DFT results

We ran HSE06 on Y₂BiTe (#166) and found that its N(E) within ~0.4 eV of E_F is 0.371 states/eV per atom. When an In_Fe center in Rb₃FeO₃ (#12) (1-in-4 replacement) is calculated with r²SCAN+rVV10 (remark: doubtful: it includes the strain energy of another functional's geometry), the substitution energy E_sub is 0.5 eV. When the (100) face of Ti₃MoC₄ (#139) (film 8.6 angstroms in thickness) is calculated with PBEsol, the surface energy per unit area is 1.7 J/m². We ran r²SCAN+D3(BJ) on Al substituting for Se in beta-GaSe (P63/mmc) (1 in 16) and found that its cell length a is 3.783 Å, its c-axis length is 15.85 Å, its average distance from the impurity site to the 3 nearest atoms is 2.442 Å and its per-atom volume change ΔV/V_0 is -0.121 %.